DFT results

According to DFT-PBEsol, an isolated sheet of Ge3H (Cl substituted for the outermost H atoms) has an IP of 5.86 eV.